Computed values

At the r2SCAN on HSE06 geometries level, a nearest-neighbor O_i–O_i pair in monoclinic hafnium dioxide (P21/c) (charge -1, spin 1/2, about C1 symmetry, nucleus: O with 3 Hf at 2.04 to 2.11 Å, 2.52 Å from the atom with the most spin) (remark: this charge is never the stable one; in a test radical the isotropic part was over 25% off the all-electron value) shows an isotropic hyperfine interaction with the oxygen-17 nucleus of -10.7 MHz and a ¹⁷O anisotropic hfi parameter (A∥ − a)/2 of -5.93 MHz. According to HSE06, Pt_Ga in InGaZnO4 (indium gallium zinc oxide) (P2/m) (Ga and Zn ordered in rows, charge 0, spin 1/2, about Cs symmetry, nucleus: O with 1 Ga at 1.83 Å, 1 Zn at 2.01 Å and 1 Pt at 2.02 Å, 2.02 Å from the atom with the most spin, mean of 2 alike) has an isotropic hyperfine interaction with the oxygen-17 nucleus of -4.42 MHz, a ¹⁷O anisotropic hfi parameter (A∥ − a)/2 of -7.94 MHz, an eQV_zz/h at the ¹⁷O nucleus of 6.00 MHz, an asymmetry parameter of the electric-field-gradient (EFG) tensor of 0.66, an atomic spin population (Voronoi partitioning) of 0.045 electrons and an atomic s spin population ρs (PAW sphere) of 0.001 electrons. According to HSE06, Co_Zn in B4 zinc monoxide (charge +1, spin 2, about Cs symmetry, nucleus: O with 1 Co at 1.89 Å and 3 Zn at 2.02 to 2.03 Å, 1.89 Å from the atom with the most spin, mean of 3 alike) has an isotropic hyperfine interaction with the oxygen-17 nucleus of -14.8 MHz, a ¹⁷O anisotropic hfi parameter (A∥ − a)/2 of -3.71 MHz, an atomic spin population (Voronoi partitioning) of 0.187 electrons, an atomic s spin population ρs (PAW sphere) of 0.008 electrons and a p-projected spin magnetization within the atom's PAW sphere of 0.157 electrons. At the HSE06 level, a nearest-neighbor N_O–N_O pair in low quartz (silicon(IV) oxide) (charge -1, spin 1/2, about C1 symmetry, nucleus: O with 2 Si at 1.60 to 1.64 Å, 5.05 Å from the atom with the most spin) (remark: HSE06, which gave the structure, may spread the hole too far) shows an isotropic hyperfine interaction with the oxygen-17 nucleus of -4.77 MHz, a ¹⁷O anisotropic hfi parameter (A∥ − a)/2 of -0.98 MHz, an eQV_zz/h at the ¹⁷O nucleus of -5.32 MHz, an asymmetry parameter of the electric-field-gradient (EFG) tensor of 0.19, an atomic spin population (Voronoi partitioning) of 0.006 electrons and an atomic s spin population ρs (PAW sphere) of 0.001 electrons. At the PBEsol on HSE06 geometries level, a nearest-neighbor O_i–C_Al pair in corundum (aluminium oxide) (charge 0, spin 1/2, about C1 symmetry, nucleus: O with 1 C at 1.20 Å, part of the defect, 1.84 Å from the atom with the most spin) (remark: this charge is never the stable one) shows an isotropic hyperfine interaction with the oxygen-17 nucleus of -97.6 MHz, a ¹⁷O anisotropic hfi parameter (A∥ − a)/2 of -46.6 MHz, an eQV_zz/h at the ¹⁷O nucleus of 7.53 MHz and an atomic spin population (Voronoi partitioning) of 0.257 electrons. According to DD-PBE0 on HSE06 geometries, C_O in beta-gallia (charge +1, spin 1/2, on the O site with 3 Ga at a mean 1.87 Å, about Cs symmetry, nucleus: O with 1 C at 1.45 Å and 2 Ga at 1.99 to 2.00 Å, 1.45 Å from the atom with the most spin) (remark: this charge is never the stable one) has an isotropic hyperfine interaction with the oxygen-17 nucleus of -6.22 MHz, a ¹⁷O anisotropic hfi parameter (A∥ − a)/2 of -11.8 MHz, an eQV_zz/h at the ¹⁷O nucleus of -7.43 MHz and an atomic spin population (Voronoi partitioning) of 0.063 electrons. According to r2SCAN on HSE06 geometries, Au on Si's site next to interstitial O in diamond cubic Si (Fd-3m) (charge 0, spin 1/2, about Cs symmetry, nucleus: O with 2 Si at 1.62 to 1.63 Å, part of the defect, 3.79 Å from the atom with the most spin) (remark: in a test radical the isotropic part was over 25% off the all-electron value) has an isotropic hyperfine interaction with the oxygen-17 nucleus of 0.64 MHz and a ¹⁷O anisotropic hfi parameter (A∥ − a)/2 of 0.10 MHz. According to PBEsol on HSE06 geometries, a vacancy of Sr in tetragonal SrTiO3 (I4/mcm) (charge -1, spin 1/2, about C1 symmetry, nucleus: O with 2 Ti at 1.88 to 2.07 Å and 2 Sr at 2.65 to 2.71 Å, 2.74 Å from the atom with the most spin, mean of 2 alike) (remark: this charge is never the stable one; some of the distortion may be the host's own) has an isotropic hyperfine interaction with the oxygen-17 nucleus of -1.99 MHz, a ¹⁷O anisotropic hfi parameter (A∥ − a)/2 of -5.80 MHz and an atomic spin population (Voronoi partitioning) of 0.037 electrons. According to HSE06, Fe on Hf's site in HfZrO4 (Pc) (polar orthorhombic phase, Hf and Zr in alternate (001) planes, charge -1, spin 5/2, about C1 symmetry, nucleus: O with 1 Hf at 2.02 Å, 1 Fe at 2.07 Å and 1 Zr at 2.12 Å, 2.07 Å from the atom with the most spin) has an isotropic hyperfine interaction with the oxygen-17 nucleus of -11.1 MHz, a ¹⁷O anisotropic hfi parameter (A∥ − a)/2 of -2.76 MHz, an eQV_zz/h at the ¹⁷O nucleus of 1.97 MHz, an asymmetry parameter of the electric-field-gradient (EFG) tensor of 0.80, an atomic spin population (Voronoi partitioning) of 0.100 electrons and an atomic s spin population ρs (PAW sphere) of 0.007 electrons. According to r2SCAN on HSE06 geometries, a nearest-neighbor Vac_O–Vac_O pair in hafnon (hafnium(IV) silicate) (charge +1, spin 1/2, about C2v symmetry, nucleus: O with 1 Si at 1.66 Å and 2 Hf at 2.13 to 2.28 Å, 1.66 Å from the atom with the most spin, mean of 2 alike) (remark: in a test radical the isotropic part was over 25% off the all-electron value) has an isotropic hyperfine interaction with the oxygen-17 nucleus of -6.12 MHz and a ¹⁷O anisotropic hfi parameter (A∥ − a)/2 of -5.35 MHz. At the DD-PBE0 on HSE06 geometries level, a nearest-neighbor H_i–N_O pair in anatase titanium(IV) oxide (charge +1, spin 1/2, about Cs symmetry, nucleus: O with 3 Ti at 1.83 to 2.01 Å, 4.28 Å from the atom with the most spin) (remark: this charge is never the stable one) shows an isotropic hyperfine interaction with the oxygen-17 nucleus of -2.46 MHz, a ¹⁷O anisotropic hfi parameter (A∥ − a)/2 of -3.19 MHz, an eQV_zz/h at the ¹⁷O nucleus of 1.43 MHz and an atomic spin population (Voronoi partitioning) of 0.018 electrons. At the r2SCAN on HSE06 geometries level, a nearest-neighbor Vac_O–C_N pair in Si2N2O (disilicon dinitride oxide) (Cmc21) (charge +2, spin 1/2, about C1 symmetry, nucleus: O with 2 Si at 1.61 to 1.63 Å, 2.77 Å from the atom with the most spin) (remark: in a test radical the isotropic part was over 25% off the all-electron value) shows an isotropic hyperfine interaction with the oxygen-17 nucleus of -20.4 MHz and a ¹⁷O anisotropic hfi parameter (A∥ − a)/2 of -3.74 MHz. According to PBEsol on HSE06 geometries, As on Zr's site in monoclinic ZrO2 (P21/c) (charge -2, spin 1/2, about C1 symmetry, nucleus: O with 3 Zr at 2.05 to 2.16 Å, 2.42 Å from the atom with the most spin) (remark: this charge is never the stable one) has an isotropic hyperfine interaction with the oxygen-17 nucleus of -21.7 MHz, a ¹⁷O anisotropic hfi parameter (A∥ − a)/2 of -4.28 MHz and an atomic spin population (Voronoi partitioning) of 0.042 electrons. At the PBEsol on HSE06 geometries level, Vac_Y in cubic yttrium(III) oxide (Ia-3) (charge +1, spin 1, on the Y site with 6 O at a mean 2.28 Å, about C1 symmetry, nucleus: O with 3 Y at 2.28 to 2.40 Å, with the most spin) (remark: the state is in doubt) shows an isotropic hyperfine interaction with the oxygen-17 nucleus of -10.3 MHz, a ¹⁷O anisotropic hfi parameter (A∥ − a)/2 of -41.5 MHz, an eQV_zz/h at the ¹⁷O nucleus of -10.4 MHz and an atomic spin population (Voronoi partitioning) of 0.596 electrons.